DFT results

| crystal | symmetry | system | theory | remark | result |
|---|---|---|---|---|---|
| Zn3InGaO6 | R3m | In on Zn's site, site 3a at 0 0 0.52 | DFT-HSE06 | - | donor level (+/0) above Ev 2.77 eV; donor level (+/0) below Ec 0.03 eV |
| BeNaAs(101̄0) | #194 | outermost layer Be (out of BeAs), subsurface As (out of BeAs) and 2 Na, from the bulk band edges | DFT-HSE06 | - | ionisation energy 3.45 eV |
| C₁₂H₁₀CdN₂O₈ | #13 | point defect Vac(N), in equilibrium with the phases into which the crystal would decompose | r²SCAN+rVV10 with HSE06 band edges | Its formation energy is below zero at every Fermi level, so either the crystal takes up this defect in bulk, or a competing phase that would limit it isn't listed | ΔEf(q = +1) with the Fermi energy at the VBM -1.91 eV; ΔEf(q = 0) with the Fermi energy at the VBM -0.29 eV; ΔEf(q = -1) with the Fermi energy at the VBM 2.80 eV |
| AlRhLi₂(100) | #216 | outermost layer LiRh, subsurface LiAl and, on the other side, outermost layer LiAl, subsurface LiRh | DFT-r2SCAN | - | average surface formation energy 1.35 J/m²; mean tensile surface stress averaged over in-plane directions 1.3 N/m |
| Ta₁₂O₂₉(201̄) | #12 | outermost layer O (out of TaO), subsurface Ta (out of TaO₂), 2 O (out of TaO₂), Ta (out of TaO) and 2 O | DFT-r2SCAN | - | work function Φ 3.07 eV |
| paracelsian-type Ga₂SrSi₂O₈ | - | point defect P(Si), site 4e at 0.45 0.7 0.06 | r²SCAN with HSE06 band edges | further charges may be stable | zero-phonon energy for hole capture at a centre of charge 0 5.06 eV; E_rel (h⁺ capture at q = 0) 2.41 eV; average phonon energy ⟨ħω⟩ for hole trapping at a defect of charge 0 54 meV; Huang–Rhys factor S (lower bound, hole capture, q = 0) 44.6; classical energy barrier for hole capture by multiphonon emission at charge 0 0.72 eV; peak photon energy emitted if hole capture by the 0 charge state is radiative 2.64 eV |
| AlGaP₂ | #160 | self-trapped electron polaron | DFT-r2SCAN | no self-trapped carrier was found | polaron self-trapping energy 0.00 eV |
| Ge₂ON₂ | #36 | point defect Al(Ge) | r²SCAN with HSE06 band edges | further charges may be stable | acceptor level (0/−) above Ev 1.39 eV; acceptor level (0/−) below Ec 3.04 eV |